First-principles data

cobalt (Fm-3m), foreign Cu atom on the (111) crystal face, unreconstructed, with the B step (close-packed, with a triangular microfacet), on the vicinal (332) surface with terraces 11.3 Å wide, one Cu per 7.3 Å of step, with Cu in place of a top-layer Co atom at the step's foot
functional: RPBE on rescaled PBEsol geometries
magnetic moment on the Cu atom: 0.1 μB

niobium trialuminide (I4/mmm), Cu diffusion by exchange with a vacancy, on Al's site, paired with a vacancy of Al
functional: r²SCAN
magnetic moment of Cu at the transition state: 0 μB
saddle-point relaxation volume: -0.5 Å³
minimum Cu-Al distance at the transition state: 2.34 Å
minimum Cu-Nb distance at the transition state: 2.65 Å